The (001) surface of rock salt MgS (Fm-3m, #225) (12.9-Å-thick slab) was studied in DFT-LDA (remark: doubtful: it includes the strain energy of another functional's geometry), where its surface energy equals 0.7 J/m².
ilmenite-type NaNbO$_3$ (R-3, #148) was studied in HSE03, where its theoretical band gap equals 5.3 eV. In the lab, NaNbO3 (perovskite, Pbcm) shows a band gap of 3.3 eV.
Within rev-vdW-DF2, Cr$_3$AlO$_4$Cl$_4$ (Amm2, #38) is found to have a volume of 16 Å³ per atom.
Within PBE+D3, the (001) surface of low cristobalite (SiO$_2$) (8.8-Å-thick slab) is found to have an ionization energy of 7.8 eV. In experiments on SiO2 (amorphous), the ionisation energy is 9.4 eV.
A (0001)-oriented film of LiHg$_3$ (approximately 7 Å thick, with Zn on the outermost Hg sites) was studied in r2SCAN meta-GGA (remark: doubtful), where its density of states within about 0.2 eV of the Fermi level equals 0.434 states/eV per atom.
Within SevenNet-l3i5 (machine-learned potential), a two-dimensional crystal of ordered MoTe$_{0.5}$S$_{0.5}$Se is found to have an energy of mixing from MoSSe and MoTeSe as such sheets of 15.63 meV/atom.
A neutral oxygen monovacancy (site 1 of 2) in ordered Hf$_{0.5}$Zr$_{0.5}$SiO$_4$ (I-4m2, #119) (36-atom supercell, referenced to the pure elements) was studied in vdW-DF-cx (remark: doubtful: it includes the strain energy of another functional's geometry), where its formation energy equals 6.0 eV.
ordered ZnSe$_{0.5}$S$_{0.5}$ (P-4m2, #115) was studied in revPBE, where its theoretical band gap equals 1.6 eV.
A two-dimensional crystal of NbSn$_3$S$_8$ (P-3m1, #164) (2 monolayers) was studied in vdW-DF-C09 (remark: doubtful: the cells may differ in a second way, such as a distortion that only some of them made, so their differences needn't come from the stated change), where its cleavage energy equals 0.4 J/m².
NaAgPdH4 (I-4m2) was studied in HSE06@PBE, where its theoretical band gap equals 0.9 eV.
A neutral barium monovacancy in rhombohedral BaTiO$_3$ (R3m, #160) (35-atom supercell at -1.6% (0001) epitaxial strain) was studied in PBEsol+U, where its net spin moment of the cell equals 2 μB and its largest spin moment on one atom equals 0.118 μB.
Within PBE+D3(BJ), an antimony dopant on a molybdenum site (next to 2 Mo, 2 Se and 4 Te) in MoSeTe (Pm, #6) (Sb doping level: 25%) is found to have a density of states within about 0.4 eV of the Fermi level of 0.471 states/eV per atom.
The (010) surface of GaAl$_2$P$_3$ (Imm2, #44) (5.8-Å-thick slab) was studied in HSE06@PBE, where its ionization energy equals 6.0 eV.
Within MACE-MPA-0 (machine-learned potential), a neutral Pd vacancy in PdSe2 (Pa-3) (24-atom cell, Pd-rich) is found to have a formation energy of 0.7 eV.
IrNi2Cu (Pmmm) was studied in DFT (PBE), where its bulk modulus equals 209 GPa.
The (11-20) surface of CuPt-ordered InP$_{0.5}$As$_{0.5}$ (8.6-Å-thick slab) was studied in DFT (PBE), where its mean distance to the nearest neighbour equals 2.580 Å, its distance between the film's outermost nuclei equals 7.168 Å and its shortest distance between two atoms equals 2.546 Å.